orthorhombic Na₂SrSiTe₄ [I222, No. 23] (in the SrAg₂SiTe₄ lattice) was studied in r2SCAN (remark: without LO-TO splitting), where its top zone-centre optical mode equals 370 cm⁻¹.
tetragonal Pt₄Ta [I4/m, No. 87] was studied in HSEsol, where its calculated energy gap equals 0.0 eV.
tetragonal InZn₃Zr₄ [P4/mmm, No. 123] (in the Zr₄Au₃In lattice) was studied in PBEsol, where its ab-plane electron-phonon resistivity at 300 K equals 25.40 μΩ·cm, its c-axis ρe-ph at 300 K equals 60.39 μΩ·cm, its λep equals 0.567 and its electron mean free path at 300 K equals 4.286 nm.
tetragonal In₂CuPdAu₂ [P4̄m2, No. 115] was studied in HSE06 (remark: without LO-TO splitting), where its top zone-centre optical mode equals 166 cm⁻¹.
tetragonal PbMgCa [P4/nmm, No. 129] (at p = 2 GPa) was studied in r2SCAN, where its V/N equals 27 Å^3/atom.
Within HSE06, TiRhAl2 [P-6m2] is found to have a D(E) averaged from about 0.2 eV below to about 0.2 eV above EF of 0.458 states/eV per atom and a Fermi-surface average of vF of 5.667 10⁵ m/s.
ZrNb2Si2C5 [P3m1] was studied in MS-PBEl, where its V/N equals 13 Å^3/atom.
rhombohedral Pd₄Mo [R3̄m, No. 166] was studied in PBEsol+DMFT, where its largest long-lived d-shell local moment in the paramagnetic state equals 0.163 μ_B, its maximum equal-time d-shell moment equals 1.801 μ_B and its mass enhancement factor equals 1.145.